* W3SeO12 (space group P4): PET-OMat-S (machine-learned potential) lowest optical phonon at the zone centre (negative if imaginary) -59.58 cm⁻¹
* fluorite-type TiH2, pressurized to 6 GPa: PET-OMat-S (machine-learned potential) lowest optical phonon at the zone centre (negative if imaginary) 1162 cm⁻¹
* K4SnS4 (space group P-43m, No. 215): GGA-PBEsol lowest optical phonon at the zone centre (negative if imaginary) 45.17 cm⁻¹, mean electronic relative permittivity 3.703, long-wavelength refractive index (mean over directions) 1.924, birefringence (extraordinary less ordinary index) 0.000
* PbSiGe2 (space group P-4m2, No. 115): GGA-PBE lowest optical phonon at the zone centre (negative if imaginary) 50.01 cm⁻¹
* Ru2GeSi (space group P21), +0.5% biaxial strain in the (001) plane: GGA-PBEsol lowest optical phonon at the zone centre (negative if imaginary) 135.3 cm⁻¹
* Na4CuTl3 (space group P-4m2, No. 115): GGA-PBEsol lowest optical phonon at the zone centre (negative if imaginary) 33.31 cm⁻¹
* AgInTe2 (space group P-4m2, No. 115), pressurized to 0.5 GPa: GGA-PBE lowest optical phonon at the zone centre (negative if imaginary) 30.99 cm⁻¹
* WGeSi (space group I4mm, No. 107): PET-MAD-S 1.6 (machine-learned potential) lowest optical phonon at the zone centre (negative if imaginary) 188.4 cm⁻¹
* ordered PbSe0.5Te0.5 (space group P4/mmm, No. 123), uniaxial strain ∥ [110]: +1.5%: r²SCAN lowest optical phonon at the zone centre (negative if imaginary) -58.92 cm⁻¹
* ordered Mg0.5Zn0.5Se (space group P-4m2, No. 115), (100) biaxial strain, ε = -0.5%: PET-MAD-S 1.6 (machine-learned potential) lowest optical phonon at the zone centre (negative if imaginary) 77.89 cm⁻¹
* Pb2HfRuO6 (space group P4/mmm): MACE-MPA-0 (machine-learned potential) lowest optical phonon at the zone centre (negative if imaginary) -92.42 cm⁻¹
* Li5InN2Te (space group P4/mmm, No. 123): PET-OMat-S (machine-learned potential) lowest optical phonon at the zone centre (negative if imaginary) 100.3 cm⁻¹
* Ba2SbVO6 (space group P4/mmm, No. 123): PET-OMat-S (machine-learned potential) lowest optical phonon at the zone centre (negative if imaginary) 96.30 cm⁻¹
* LiAlBiNbO6 (space group Pm, No. 6): CHGNet 0.3.0 (machine-learned potential) (remark: doubtful: it relaxed to a cell whose proportions differ from the given one's by over 8%) lowest optical phonon at the zone centre (negative if imaginary) 60.65 cm⁻¹
* KLiNbCl6 (space group F-43m, No. 216): SevenNet-l3i5 (machine-learned potential) lowest optical phonon at the zone centre (negative if imaginary) -188.0 cm⁻¹
* Te-I, (0001) biaxial strain, ε = +1%: PET-OMat-S (machine-learned potential) lowest optical phonon at the zone centre (negative if imaginary) 75.38 cm⁻¹
* RhPt (space group R-3m), +3.6% shear strain between [1-100] and [11-20]: PET-OMAD-S (machine-learned potential) lowest optical phonon at the zone centre (negative if imaginary) 123.1 cm⁻¹
* ordered AlP0.2As0.6Sb0.2 (space group R3m, No. 160): SevenNet-l3i5 (machine-learned potential) lowest optical phonon at the zone centre (negative if imaginary) 44.69 cm⁻¹
* Ba2TiRuO6 (space group P4/mmm, No. 123): MACE-MPA-0 (machine-learned potential) lowest optical phonon at the zone centre (negative if imaginary) -174.1 cm⁻¹
* SrSnO2S (space group P4/mmm, No. 123): SevenNet-0 (machine-learned potential) lowest optical phonon at the zone centre (negative if imaginary) -159.1 cm⁻¹
* AlNbC2 (space group P63mc): PET-OMat-S (machine-learned potential) lowest optical phonon at the zone centre (negative if imaginary) 97.44 cm⁻¹
* CdZnSSe (space group Pmm2), -1% biaxial strain in the (010) plane: GGA-PBE lowest optical phonon at the zone centre (negative if imaginary) 59.23 cm⁻¹
* Cs3FeF6 (space group Fm-3m, No. 225): GGA-PBE lowest optical phonon at the zone centre (negative if imaginary) -60.22 cm⁻¹
* RuPt2Ni (space group P4/mmm, No. 123), uniaxial strain ∥ [110]: -2.4%: PET-OMAD-S (machine-learned potential) lowest optical phonon at the zone centre (negative if imaginary) 106.0 cm⁻¹
* YGaN2 (space group I41/amd, No. 141), fixed YScN2 cell: GGA-PBE lowest optical phonon at the zone centre (negative if imaginary) -222.7 cm⁻¹
* Ca2CuAsO4 (space group P4/mmm, No. 123): MACE-MPA-0 (machine-learned potential) lowest optical phonon at the zone centre (negative if imaginary) -286.6 cm⁻¹
* CoNiAu2Sn4 (space group C2/m): SevenNet-l3i5 (machine-learned potential) lowest optical phonon at the zone centre (negative if imaginary) 45.44 cm⁻¹
* GdOBr (space group P4/nmm, No. 129), -3% (001) biaxial strain, out-of-plane dimension fixed: PBE+D3(BJ) lowest optical phonon at the zone centre (negative if imaginary) 95.71 cm⁻¹
* vacancy-ordered double perovskite Rb2SnCl6 (space group Fm-3m, No. 225), uniaxial strain ∥ [110]: -1.5%: GGA-PBEsol lowest optical phonon at the zone centre (negative if imaginary) 12.96 cm⁻¹, mean electronic relative permittivity 2.982, long-wavelength refractive index (mean over directions) 1.727; vs experiment: unstrained Rb2SnCl6 (Fm-3m): refractive index 1.658 (at 589 nm)
* HfSiO4 (space group F-43m): LAK lowest optical phonon at the zone centre (negative if imaginary) 34.66 cm⁻¹
* NiSi2 (space group Fm-3m, No. 225): PET-OMat-S (machine-learned potential) lowest optical phonon at the zone centre (negative if imaginary) 291.9 cm⁻¹
* Ge2BiSb3Te8 (space group C222, No. 21): PET-MAD-S 1.6 (machine-learned potential) lowest optical phonon at the zone centre (negative if imaginary) -118.6 cm⁻¹